Computed values

| Formula | Space group | Theory | Result |
|---|---|---|---|
| α-BiSeO₃Cl | - | r2SCAN meta-GGA | minimum Se–O interatomic distance 1.71 Å; minimum Bi–O interatomic distance 2.18 Å; minimum Bi–Cl interatomic distance 2.72 Å |
| ordered W₀.₅Mo₀.₅Ru₃ | P-6m2, #187 | r2SCAN meta-GGA | minimum Mo–Ru interatomic distance 2.68 Å; NN Ru–Ru separation 2.68 Å; minimum W–Ru interatomic distance 2.68 Å |
| In₆Co₄Mg | I-42m, #121 | r2SCAN meta-GGA | NN Co–Co separation 2.36 Å; minimum Co–In interatomic distance 2.59 Å; minimum Mg–In interatomic distance 3.12 Å |
| Na2N2O3·H2O | Pbcm | r2SCAN meta-GGA | minimum H–O interatomic distance 0.98 Å; NN N–N separation 1.28 Å; minimum N–O interatomic distance 1.31 Å; minimum Na–O interatomic distance 2.34 Å |
| TiNi5As | P4/mmm | r2SCAN meta-GGA | minimum Ni–As interatomic distance 2.35 Å; NN Ni–Ni separation 2.53 Å; minimum Ti–Ni interatomic distance 2.53 Å |
| LaPb₂NaBr₈ | P2/m, #10 | r²SCAN+rVV10 | minimum Pb–Br interatomic distance 2.93 Å; minimum La–Br interatomic distance 2.94 Å; minimum Na–Br interatomic distance 2.96 Å |
| YBa₂HO₃ | P4/nmm, #129 | r2SCAN meta-GGA | minimum Y–O interatomic distance 2.17 Å; minimum Ba–O interatomic distance 2.50 Å; minimum Y–H interatomic distance 2.58 Å |
| MnGaAl2 | I4/mmm | r2SCAN meta-GGA | NN Al–Al separation 2.72 Å; minimum Mn–Ga interatomic distance 2.72 Å |
| AlPd₂Y₆ | Immm, #71 | r2SCAN meta-GGA | NN Pd–Pd separation 2.75 Å; minimum Y–Pd interatomic distance 2.76 Å; minimum Y–Al interatomic distance 3.09 Å |
| Sr2Bi2O5 | Ima2 | r2SCAN meta-GGA | minimum Bi–O interatomic distance 2.07 Å; minimum Sr–O interatomic distance 2.42 Å |
| CrCu₂SiS₄ | I-42m, #121 | r2SCAN meta-GGA | minimum Si–S interatomic distance 2.13 Å; minimum Cu–S interatomic distance 2.30 Å; minimum Cr–S interatomic distance 2.41 Å |
| Eu3Ga5 | Cmcm | r2SCAN meta-GGA | NN Ga–Ga separation 2.65 Å; minimum Eu–Ga interatomic distance 3.14 Å |